## RuY₃ (Cmcm)
DFT-r2SCAN results
elastic constant C11: 96.8 GPa
elastic constant C12: 43.9 GPa
elastic constant C13: 48.6 GPa
elastic constant C22: 69.2 GPa
elastic constant C23: 29.2 GPa
elastic constant C33: 91.2 GPa

## Pd₄RhMg₅ (P4/mmm)
DFT-r2SCAN results
Rh 4d PDOS per atom integrated over occupied states: 8.9
rhodium 4d band centre (filled states only, Fermi level at zero): -1.89 eV
Pd 4d PDOS per atom integrated over occupied states: 9.7
palladium 4d band centre (filled states only, Fermi level at zero): -3.24 eV

## CdKBO₃ (P6₃/mmc)
DFT-r2SCAN results
shortest B–O bond length: 1.39 Å
shortest Cd–O bond length: 2.32 Å
shortest K–O bond length: 2.72 Å

## SrCs₄Cl₆ (R3̄c)
r2SCAN+rVV10 results
conduction-band effective mass: 0.46 m_e

## Co₂NiAsO₆ (R3)
r2SCAN+U shifted to the HSE06 gap results
n(0): 2.17
ion-clamped dielectric constant: 4.73
RI at 589 nm: 2.25
birefringence Δn at long wavelengths: 0.058
birefringence (λ = 589 nm): 0.067
constringence: 21

## ScBaLiSe₃ (Cmcm)
DFT-r2SCAN results
magnitude of e²qQ/h at the Ba site: 12.1 MHz
highest zero-field quadrupole resonance frequency of the Ba nuclei: 6.13 MHz
Vzz(Sc): 0.62 ×10²¹ V/m²
asymmetry parameter η of the Sc EFG tensor: 0.15
magnitude of e²qQ/h at the Sc site: 3.28 MHz
highest zero-field quadrupole resonance frequency of the Sc nuclei: 0.701 MHz

## LiNbO2F2 (P21/c)
DFT-r2SCAN results
mean atoms-in-molecules (AIM) charge on Li: 0.92 e
mean atoms-in-molecules (AIM) charge on Nb: 2.95 e
mean atoms-in-molecules (AIM) charge on O: -1.16 e
mean atoms-in-molecules (AIM) charge on F: -0.78 e

## ZnTi₃O (Cmcm)
DFT-r2SCAN results
remark: metallic, and in good metals electrons carry most of the heat
electronic thermal conductivity LσT at 300 K (Wiedemann–Franz): 16 W m⁻¹ K⁻¹
B/G: 1.63
speed of longitudinal sound waves: 7.20 km s⁻¹
shear-wave speed cs: 4.18 km s⁻¹
average elastic wave velocity vm: 4.64 km s⁻¹
T_Debye: 582 K
κL,min: 1.5 W m⁻¹ K⁻¹